r2SCAN+rVV10 predicts that a F$_{\mathrm{O}}$ center in francium copper oxide (FrCuO) (space group Cmcm, No. 63) (x_F = 8.33%) has a calculated widest gap near the Fermi level of 0.721 eV and a calculated gap between filled and empty levels of 0.000 eV.
MGGAC predicts that hafnium oxide (Hf$_{6}$O) (space group C2/m, No. 12) has a density of states within about 0.4 eV of the Fermi level of 0.486 states/eV per atom.
GFN1-xTB (tight binding) predicts that CGe$_{2}$Si$_{7}$ (space group Imm2, No. 44) has a bulk modulus of 99 GPa.
BEEF-vdW gives a neutral V$_{\mathrm{Sr}}$ center in strontium nickel tin germanide (SrNiSn$_{2}$Ge) (space group I4mm, No. 107) (25-atom supercell, elemental reference states) (remark: doubtful: it includes the strain energy of another functional's geometry) a defect formation energy of 2.5 eV.
r2SCAN gives silver thallium telluride (AgTl$_{3}$Te$_{2}$) (space group P2$_{1}$/c, No. 14) a calculated band gap of 0.8 eV.
r2SCAN predicts that the (100) face of CaLa$_{2}$Ni$_{2}$ intermetallic (space group Cmmm, No. 65) (slab thickness = 6.2 Å) has a surface energy of 0.9 J/m².
PBEsol predicts that an Au$_{\mathrm{Pt}}$ center in PtAg$_{2}$Cu$_{3}$ intermetallic (space group Cm, No. 8) (sublattice concentration 1/9) has a density of states within about 0.4 eV of the Fermi level of 0.329 states/eV per atom.
r2SCAN predicts that a neutral V$_{\mathrm{Se}}$ center (site 2 of 2) in scandium selenide (Sc$_{2}$Se$_{3}$) (space group C2/c, No. 15) (30 atoms per supercell) has a mean outward shift of the defect site's first shell of neighbours of 0.164 Å and a largest shift of a host atom of 0.237 Å.
PBEsol predicts that a N$_{\mathrm{O}}$ center in lithium uranium oxide (Li$_{6}$UO$_{6}$) (space group R$\bar{3}$m, No. 166) (sublattice concentration 1/24) has a net spin moment of the cell of 1 μB and a largest spin moment on one atom of 0.360 μB.
PBEsol gives a neutral O interstitial in ScHf6N8 (space group Fm-3m) (30-atom cell) a density of states within about 0.4 eV of the Fermi level of 0.145 states/eV per atom.
AM05 predicts that the (100) face of palladium chromium oxide (PdCrO$_{4}$) (space group Cmmm, No. 65) (slab thickness = 9.4 Å) has a work function of 6.7 eV.
SevenNet-0 (machine-learned potential) gives F$_{4}$IrO$_{2}$Rb$_{2}$ (space group C2/m, No. 12) a bulk modulus of 24 GPa.
OFR2 predicts that C$_{2}$GeSi$_{4}$ (space group Cm, No. 8) has a density of states within about 0.4 eV of the Fermi level of 0.177 states/eV per atom.
HSE06 predicts that Ta3Nb2Mo2P7 (space group P3m1) has a density of states within about 0.4 eV of the Fermi level of 0.268 states/eV per atom.
r2SCAN predicts that a Nb$_{\mathrm{W}}$ center in B2 W$_{0.5}$Mo$_{0.5}$ (sublattice concentration 1/16) has a lattice constant a of 3.163 Å, a mean distance from the doped site to its 8 nearest neighbours of 2.756 Å and a change in volume per atom of 0.382 %.
WC predicts that a Cu$_{\mathrm{Fe}}$ center in strontium iron nickel oxide (Sr$_{2}$FeNiO$_{6}$) (space group Fm$\bar{3}$m, No. 225) (sublattice concentration 1/4) has a density of states within about 0.4 eV of the Fermi level of 0.636 states/eV per atom and a largest spin moment on one atom of 2.668 μB.
LDA predicts that Sr substituting for Ba (site 1 of 2) in Ba3W2O9 (space group R-3m) (1 in 12) has a calculated widest gap near the Fermi level of 2.678 eV and a calculated gap between filled and empty levels of 2.678 eV.
r2SCAN predicts that the (110) surface of Sc5PdGa4 (space group P4/mmm) (4.7 Å film) has a calculated band gap of 0.0 eV.
HSE06 predicts that Cu$_{3}$NaS$_{2}$Te$_{2}$Zr (space group Cmm2, No. 35) has a calculated band gap of 2.3 eV.
rVV10 gives VSn3S3Se5 (space group Pm) a lattice constant a of 5.980 Å, a lattice constant b of 3.787 Å, a lattice constant c of 13.25 Å, a density of 4.976 g/cm³, a mean distance to the nearest neighbour of 2.590 Å and a β of the conventional cell of 92.36 °.
MACE-MPA-0 (machine-learned potential) gives the (10$\bar{1}$0) face of Mg$_{3}$La$_{3}$Au$_{2}$In intermetallic (space group P$\bar{6}$2m, No. 189) (slab thickness = 19.6 Å) a surface energy of 0.8 J/m².
HSE06 gives La2Pd4AgSb3 (space group C222) a density of states within about 0.4 eV of the Fermi level of 0.294 states/eV per atom.
B3PW91 predicts that a Pt$_{\mathrm{Nb}}$ center in layered LiNbO$_{2}$ (sublattice concentration 1/8) (remark: doubtful: the run may have ended in a false, metastable or unconverged electronic or spin state) has a calculated widest gap near the Fermi level of 0.267 eV, a calculated gap between filled and empty levels of 0.000 eV, a net spin moment of the cell of 0.500 μB and a largest spin moment on one atom of 0.084 μB.
HSE06 gives YSc2Ni3 (space group P4/mmm) a calculated band gap of 0.0 eV.
MACE-MPA-0 (machine-learned potential) predicts that MgSc$_{5}$Ni$_{4}$ intermetallic (space group P4/mmm, No. 123) (remark: without LO-TO splitting) has a top optical phonon of 241 cm⁻¹.
HSE06 gives Au$_{2}$CuGa$_{2}$ intermetallic (space group Fmm2, No. 42) a density of states within about 0.4 eV of the Fermi level of 0.258 states/eV per atom.
BEEF-vdW predicts that the (101) face of RuNi$_{2}$Ga$_{3}$ intermetallic (space group P4/mmm, No. 123) (slab thickness = 8.4 Å) has a density of states within about 0.2 eV of the Fermi level of 0.547 states/eV per atom.
PBEsol gives S substituting for P (4-fold site) in Ca2AgZn2P3 (space group P63/mmc) (1 in 18) a calculated gap between filled and empty levels of 0.000 eV.
PBEsol gives manganese vanadium boride (MnVB$_{6}$) (space group Cm, No. 8) an energy of formation of -0.4 eV per atom.
HSE06 predicts that a neutral Co$_{\mathrm{Fe}}$ center in Mg$_{2}$FeCo$_{3}$ intermetallic (space group R$\bar{3}$m, No. 166) (24 atoms per supercell) has a density of states within about 0.4 eV of the Fermi level of 0.269 states/eV per atom, a spin polarisation near the Fermi level of -3.93 %, a net spin moment of the cell of 31.34 μB and a largest spin moment on one atom of 3.268 μB.
r2SCAN+rVV10 predicts that a Mo$_{\mathrm{Nb}}$ center (site 1 of 4) in ordered NbAs$_{0.5}$P$_{0.5}$ (space group P1, No. 1) (sublattice concentration 1/12) (remark: doubtful: it includes the strain energy of another functional's geometry) has a substitution energy of 1.0 eV.
r2SCAN gives Y$_{4}$Au$_{2}$InGa intermetallic (space group C2/m, No. 12) a density of states within about 0.4 eV of the Fermi level of 0.615 states/eV per atom.